First-principles data

tetragonal Ga2Ag2Ca [P4/nmm], (100) face, 8.6-Å-thick slab by GAM (remark: doubtful) → density of states N(E) averaged over approximately EF ± 0.2 eV 0.549 states/eV per atom
hexagonal BiSnAu2 [P-6m2] by r2SCAN+SOC → density of states N(E) averaged over approximately EF ± 0.2 eV 0.394 states/eV per atom
cubic ZnIr2Hf [Fm-3m], (110) face, 4.4-Å-thick slab by DFT-HSE06 (remark: doubtful) → density of states N(E) averaged over approximately EF ± 0.2 eV 0.422 states/eV per atom
hexagonal V4C2PS [P-6m2] by DFT-PBEsol → density of states N(E) averaged over approximately EF ± 0.2 eV 0.559 states/eV per atom, shear modulus (VRH average) 142.7 GPa, Hill-averaged Young's modulus 355.5 GPa, elastic stiffness c11 392.0 GPa, elastic stiffness c12 112.9 GPa, elastic stiffness c13 178.9 GPa